Simulation summary

perovskite KTaO3 with 1 Na for K in 8 formula units (stress-free) was studied in HSE06 on r²SCAN+rVV10 geometries (remark: not checked against measurements), where its energy with respect to 0.875 KTaO3 + 0.125 NaTaO3 in their perovskite phases equals 10.2 meV per formula unit.